Calculated properties

Within DFT-PBEsol, Ti5Nb2 (space group C2/c) is found to have an atomic volume of 17 A^3/atom.